Simulation summary

We ran DFT-r2SCAN on La12Cu5Bi (space group Immm) and found that its formation enthalpy is -0.20 eV atom⁻¹.
We ran DFT-r2SCAN on Ni3Pt2 (space group P21/m) and found that its formation enthalpy is -0.02 eV atom⁻¹.